When the Si3H8* + Cl* → SiH3SiH2SiH2* + HCl* reaction on Ni/Si-terminated NiSi(111) predosed to 6.9 Cl per nm² (surface cell area 1.16 nm²) is calculated with RPBE//rev-vdW-DF2 (remark: not checked against measurements; an adsorbed state may be short-lived; the layer rearranges into a higher form than its reference, and a lower one may exist), the ΔrE for separately adsorbed species is 0.12 eV.
When an O substitutional on C neighboring a Ti substitutional on Si (O_C–Ti_Si) in 4H-SiC (4H polytype, charge -1, spin 1/2, on the hexagonal site of C and the quasi-cubic site of Si, about Cs symmetry, nucleus: C with 3 Si at 1.84 to 1.86 Å and 1 Ti at 2.30 Å, 2.3 Å from the atom with the most spin) is calculated with r2SCAN on HSE06 geometries, the spin-up minus spin-down electron count in the atom's Voronoi cell is 0.007 electrons.
When a Zn atom (bonded to 4 O; 3.97 Å from the defect) at interstitial H (charge +1; as a hydroxyl; nearest metals Ga at 2.4 Å, Ga at 2.4 Å, Ga at 2.6 Å, Zn at 2.7 Å and Zn at 3.1 Å) in amorphous GaZnO_x (Ga/Zn = 5/1) is calculated with r2SCAN meta-GGA (remark: such values missed their lab check; a learned potential made the glass), the electric quadrupole interaction constant C_Q(⁶⁷Zn) is -16.7 MHz and the electric field gradient asymmetry parameter is 0.70.
We ran r2SCAN ΔSCF on r2SCAN+rVV10 geometries on a C atom (bonded to 2 H, C and Al) of intact adsorbed AlEt3 on bare cubic TaN(100), distorted (coverage 0.65 per nm²) (remark: not checked against measurements; the thin slab distorts; the surface is metastable, as it has a lower form; the slab is probably too thin, so it may be 0.4 eV off; the hole is probably overscreened in this small cell) and found that its core-level C 1s binding-energy shift (relative to C bonded to 2 H, C and Al in gaseous AlEt3, after adding the adsorbate-free surface's work function) is -1.55 eV and its final-state (screening) part of the C 1s shift (relative to C bonded to 2 H, C and Al in gaseous AlEt3, after adding the adsorbate-free surface's work function) is -1.53 eV.
We ran r2SCAN meta-GGA on an O atom (bonded to 1 In and 2 Ga; to 2 In and 2 Ga without the defect; 3.29 Å from the defect) at interstitial H (charge -1; as a hydroxyl; nearest metals Ga at 2.3 Å, Ga at 2.7 Å, Ga at 2.7 Å, Ga at 2.7 Å and In at 2.8 Å) in amorphous InGaO_x (In/Ga = 1/5) (remark: such values missed their lab check; a learned potential made the glass; metals trap two of the electrons, and in HSE06 such forms are almost never as stable as charge +1; includes a lasting rearrangement of the glass) and found that its oxygen-17 quadrupolar coupling C_Q is 2.78 MHz and its electric field gradient asymmetry parameter is 0.58.
We ran TASK on an O vacancy near the interface of amorphous La2O3 on amorphous HfO2 (5.8 Å into the amorphous La2O3 from interface 2, at a site bonded to 4 La) (remark: one site in one model; includes a wider rearrangement of the stack; not converged with the cell's size; the same calculation in HSE06 missed its lab check) and found that its ε(+1/0) − E_VBM, a-La2O3 is 3.75 eV.
We ran optB88-vdW on rev-vdW-DF2 geometries on an ordered monolayer of the carboxylic acid C7HF5O2 (R-COOH → RCOO* + ½ H2, R = pentafluorophenyl) on clean Ag(111) (3.47 × 10¹⁴ molecules/cm², 2 per cell) (remark: not checked against measurements; noisy by about 0.05 eV) and found that its work function of the bare surface is 4.79 eV.
When the reaction AlI3* → AlI2* + I* on Al-terminated γ-TiAl(110) precovered with 8.8 CH3 per nm² (surface cell area 1.37 nm²) is calculated with rev-vdW-DF2 (remark: this method missed its lab check on clean surfaces' barriers; the surface itself rearranges; an adsorbed state may be short-lived; it may split as it lands; the layer has a lower arrangement that the search missed; the barrier may be too high, as the path starts above the reactants' lowest state; the saddle has no imaginary mode on a rigid slab; the search may have missed a lower arrangement of the layer; may include a further rebuilding of the surface; the layer is metastable), the forward activation barrier from the adsorbed reactant is 0.58 eV.
When Al(CH3)I* → Al(CH3)* + I* on Cu(111) is calculated with harmonic transition-state theory on optB88-vdW//rev-vdW-DF2 (remark: the same calculation in rev-vdW-DF2 missed its lab check on barriers; a bond is so stretched that an adsorbate may be little more than its pieces), the log10(kf/s⁻¹) at 200 °C is 11.6, the log10(kf/s⁻¹) at 300 °C is 11.7 and the log10(kf/s⁻¹) at 400 °C is 11.8.
We ran HSE06 hybrid DFT on an interstitial Co atom (Co_i) in diamond cubic Si (charge 0, spin 1/2, about D3d symmetry, nucleus: Si with 4 Si at 2.36 to 2.37 Å, 3.52 Å from the atom with the most spin, mean of 2 alike) (remark: not HSE06's ground state) and found that its spin-up minus spin-down electron count in the atom's Voronoi cell is 0.002 electrons and its net s-electron spin within the atom's projector augmented-wave sphere is 0.001 electrons.
When randomly placed Mg atoms on Al sites in CuAl2 (I4/mcm) (2.9 per 100 lattice sites, or 4% of the Al sites, atoms at rest, averaged over directions) is calculated with PBEsol + Kubo-Greenwood, the residual electrical resistivity is 6.4 uOhm cm and the ρ_res/c (c = defect concentration) is 2.2 μΩ cm per % of sites.
When a bilayer of SnSSe (S-Sn-Se from the bottom) on SnSSe (Se-Sn-S from the bottom) with its upper layer shifted 5/12 of the cell's long diagonal from AcB BcA stacking (sites lettered from the bottom, anions in capitals, AcB CaB is at 1/3) is calculated with r2SCAN+rVV10 (remark: not checked against measurements), the energy relative to AcB CaB stacking is 10.95 meV per unit cell, the interlayer separation measured between the facing planes of atoms is 3.084 Å and the electrostatic potential difference (vacuum above minus vacuum below) is -12.0 mV.
We ran LAK ΔSCF on r2SCAN geometries on a Ga atom (neighbours O at 1.89, 1.90, 1.92, 2.10 and 2.19 Å; H at 1.88 Å; nearest metal Ga at 3.03 Å; 1.88 Å from the defect) at an O vacancy holding one H (charge -1; as H on metal; the missing O was bonded to 3 In and 1 Ga; nearest metals In at 1.9 Å, In at 2.0 Å, Ga at 2.1 Å, In at 2.7 Å and Ga at 3.7 Å) in amorphous InGaO_x (In/Ga = 3/1) (remark: not checked against measurements; a learned potential made the glass; it may ionize in a larger cell; metals trap two of the electrons, and in HSE06 such forms are almost never as stable as charge +1; without the cell's charged background, about 0.2 eV higher per unit of positive charge) and found that its Ga 2p core-level binding energy shift relative to the Ga average in the defect-free film is -0.02 eV.
We ran r2SCAN meta-GGA on an O atom (bonded to 1 In, 1 Ga and 1 Zn; 3.40 Å from the defect) at an O vacancy with one H 4.2 Å away (charge -1; as H on metal; the missing O was bonded to 2 In and 1 Zn; the metals nearest to the vacant site are In at 1.6 Å, In at 1.8 Å, Zn at 2.2 Å, Zn at 2.6 Å and In at 3.4 Å) in low-density amorphous InGaZnO4 (5.24 g/cm³) (remark: such values missed their lab check; a learned potential made the glass; metals trap two of the electrons, and in HSE06 such forms are almost never as stable as charge +1) and found that its oxygen-17 quadrupolar coupling C_Q is -4.34 MHz and its electric field gradient asymmetry parameter is 0.76.
We ran PBE0-D3(BJ) on r2SCAN+rVV10 geometries on one He atom in LaAlO3 (amorphous) (at the minimum-energy site of one simulation cell, centre 2.5 Å from the closest atom of the guest-free glass, closest contact He···O = 2.53 Å) (remark: not checked against measurements; a learned potential made the glass) and found that its dissolution energy (referenced to the free gas, negative if favorable) is 0.20 eV.
We ran PBEsol on HSE06 geometries on an In substitutional on Hf neighboring a Nb substitutional on Hf (In_Hf–Nb_Hf) in monoclinic HfO2 (charge -1, spin 1/2, about C1 symmetry, nucleus: Hf with 7 O at 2.03 to 2.25 Å, 3.42 Å from the atom with the most spin) (remark: hardly checked against measurements for such a metal; the isotropic part lacks core polarization) and found that its isotropic hyperfine coupling constant of ¹⁷⁷Hf is 25.6 MHz and its ¹⁷⁷Hf anisotropic hyperfine parameter b (A∥ = a + 2b) is 0.72 MHz.